Mo2WSe4S2 (P3m1) by HSE06 => theoretical smallest valence-to-conduction band separation at the same k-point 1.32 eV, theoretical band gap in the presence of spin-orbit coupling 1.13 eV, theoretical minimum vertical band gap in the presence of SOC 1.21 eV
Cs2SiAs2 (Ibam) by r2SCAN+rVV10 shifted to the HSE06 gap => refractive index at 589 nm for light polarized along a 2.55, b-axis refractive index at 589 nm 2.61, refractive index at 589 nm for light polarized along c 3.07